| formula | space group | case | theory | isomer shift against InSb (Sb) [mm/s] | quadrupole coupling (Sb) [mm/s] | field gradient Vzz (Sb) [×10²¹ V/m²] | field gradient's asymmetry (Sb) |
|---|---|---|---|---|---|---|---|
| CoSbSe<sub>3</sub> | Pnma | 121Sb Mössbauer resonance | r2SCAN+rVV10 | -5.25 | 8.38 | -19.1 | 0.22 |
| Rb2Yb2SbP | No. 99 | 121Sb Mössbauer spectrum | r2SCAN+rVV10 | 1.42 | -3.43 | 7.81 | 0.00 |
| double perovskite HoO<sub>6</sub>SbSr<sub>2</sub> | - | 121Sb Mössbauer resonance | DFT-r2SCAN | 8.41 | -0.34 | 0.78 | 0.87 |
| YFe4Sb2 | P42/mnm | 121Sb Mössbauer spectrum | DFT-r2SCAN | 2.36 | -4.68 | 10.7 | 0.30 |
| Ca<sub>4</sub>O<sub>19</sub>Sb<sub>6</sub> | I23 | 121Sb Mössbauer resonance | DFT-r2SCAN | 8.31 | 1.12 | -2.56 | 0.23 |
| BiSbY<sub>2</sub> | I4<sub>1</sub>/amd | 121Sb Mössbauer resonance | r2SCAN+rVV10 | 1.49 | 0.51 | -1.16 | 0.00 |
| Fe<sub>3</sub>Ni<sub>2</sub>O<sub>24</sub>P<sub>6</sub>Sb | R3 | 121Sb Mössbauer resonance | DFT-r2SCAN | 9.45 | 0.03 | -0.063 | 0.00 |
| SbClF10 | Pbcm | 121Sb Mössbauer spectrum | r2SCAN+rVV10 | 9.94 | 2.47 | -5.62 | 0.21 |
| Nd<sub>3</sub>O<sub>7</sub>Sb | Cmcm | 121Sb Mössbauer resonance | DFT-r2SCAN | 8.08 | -5.00 | 11.4 | 0.13 |
| InPd<sub>4</sub>Sb | Pnma | 121Sb Mössbauer resonance | DFT-r2SCAN | 1.27 | -5.61 | 12.8 | 0.62 |
| Fr<sub>2</sub>Ga<sub>2</sub>O<sub>7</sub>Sb<sub>2</sub> | P-3m1 | 121Sb Mössbauer resonance | DFT-r2SCAN | -1.23 | 13.99 | -31.9 | 0.00 |
| Ga<sub>2</sub>Pd<sub>9</sub>Sb | P4/mmm | 121Sb Mössbauer resonance | DFT-r2SCAN | 0.29 | -1.10 | 2.52 | 0.00 |
| Tl3LaSb2Te6 | C2/m | 121Sb Mössbauer spectrum | r2SCAN+rVV10 | -6.77 | 1.32 | -3.01 | 0.28 |
| CuF<sub>8</sub>Sb<sub>2</sub> | C2/m | 121Sb Mössbauer resonance | r2SCAN+rVV10 | -8.30 | 11.88 | -27.1 | 0.69 |
| AsCaSb | Cmcm | 121Sb Mössbauer resonance | r2SCAN+rVV10 | -1.36 | 16.62 | -37.9 | 0.01 |
| MnRbSb | P4/nmm | 121Sb Mössbauer resonance | r2SCAN+rVV10 | 1.36 | 0.18 | -0.41 | 0.00 |
| La<sub>6</sub>S<sub>4</sub>Sb | Cmcm | 121Sb Mössbauer resonance | r2SCAN+rVV10 | 1.25 | 4.40 | -10.0 | 0.33 |
| CdCaRb2Sb2 | Ibam | 121Sb nuclear gamma resonance (NGR) spectrum | r2SCAN+rVV10 | 0.91 | 7.97 | -18.2 | 0.57 |
| Au<sub>6</sub>GaSb<sub>2</sub> | C2/m | 121Sb Mössbauer resonance | DFT-r2SCAN | -2.54 | 4.60 | -10.5 | 0.14 |
| Ba7In2SbN2 | Cmmm | 121Sb Mössbauer spectrum | r2SCAN+rVV10 | 1.17 | 0.27 | -0.61 | 0.45 |
| GeLiO<sub>5</sub>Sb | C2/c | 121Sb Mössbauer resonance | DFT-r2SCAN | 8.80 | -1.56 | 3.55 | 0.95 |
| InRh<sub>2</sub>SbTa<sub>2</sub> | I-42d | 121Sb Mössbauer resonance | DFT-r2SCAN | 2.93 | -0.56 | 1.28 | 0.00 |
| Yb4Rh7Sb6 | Im-3m | 121Sb Mössbauer spectrum | DFT-r2SCAN | 1.64 | -3.44 | 7.84 | 0.00 |
| Cu<sub>2</sub>Sb<sub>2</sub>Sr | C2/m | 121Sb Mössbauer resonance | DFT-r2SCAN | 0.61 | -13.26 | 30.3 | 0.26 |